Simulation summary

* bare Pt(111) facet, reaction OH* → O* + H* (ligand's decomposition on a metal; following H2O → OH* + H), 1.07 nm² cell: r2SCAN+rVV10 (remark: its electronic state is in doubt) net Bader charge of the reacting O atom at the saddle point -0.71 e, net Bader charge of the reacting H atom at the saddle point 0.19 e
* clean (0001) facet of α-Al2O3, ligand transfer O* + COF2 → O-COF* + F*, which hands F to a top Al atom (originally bonded to 3 O), 1.37 nm² cell: r2SCAN+rVV10 (remark: the saddle covers only a later part of the step) Bader charge of the reacting O at the TS -1.43 e, Bader charge of the reacting Al at the TS 2.58 e, Bader charge of the reacting C at the TS 2.32 e, Bader charge of the reacting F at the TS -0.69 e
* α-cristobalite SiO2(101) at a hydroxyl coverage of 4.9 nm⁻² (one OH per silanol Si), reaction Si-O-H* + SiMe3(NMe2) → Si-O-SiMe3* + HNMe2 (next cycle's ligand exchange; following O-H* + SiCl4 → O-SiCl3* + HCl and then O-SiCl3* + H2O → O-SiCl2(OH)* + HCl and then O-SiCl2(OH)* + H2O → O-SiCl(OH)2* + HCl and then O-SiCl(OH)2* + H2O → O-Si(OH)3* + HCl; the grafted Si is bonded to one O of the surface), 1.63 nm² cell: r2SCAN+rVV10 (remark: charges from the smooth valence density) q_Bader(reacting O) at the TS -1.56 e, q_Bader(reacting H) at the TS 0.56 e, q_Bader(reacting Si) at the TS 2.82 e, q_Bader(reacting N) at the TS -1.44 e
* bare monoclinic HfO2(001), etch step *HfF2 + HF(g) → *HfF2-F + H (on 1 O), where F is shared with Hf (HF splitting its H-F bond; once the site has reacted with 2 HF), 1.06 nm² cell: r2SCAN+rVV10 (remark: the saddle covers only a later part of the step; the saddle may be that of another motion; the surface is metastable, as it has a lower form) Bader charge of the reacting O at the TS -1.35 e, Bader charge of the reacting Hf at the TS 2.75 e, Bader charge of the reacting F at the TS -0.81 e, Bader charge of the reacting H at the TS 0.63 e